First-principles data

According to HSE06, Mg on Al's site next to a vacancy of Al in wurtzite AlN in P63mc (charge 0, spin 1, about Cs symmetry, nucleus: Al with 4 N at 1.83 to 1.89 Å, 1.89 Å from the atom with the most spin, mean of 2 alike) (remark: the ground state is unsure; may be spin-contaminated; the isotropic part lacks core polarization) has a smallest-magnitude principal value of the ²⁷Al hyperfine tensor of -12.5 MHz, an intermediate-magnitude principal value of the ²⁷Al hyperfine tensor of -14.1 MHz and an aluminum-27 A-tensor principal value with the largest magnitude of -14.8 MHz.